PBEsol gives monoclinic GaPd8Co2 (C2/m) a density of 11.32 g/cm³, a mean distance to the nearest neighbour of 2.605 Å, a lattice constant a of 13.71 Å, a lattice constant b of 3.850 Å, a lattice constant c of 5.962 Å and a β of the conventional cell of 104.4 °.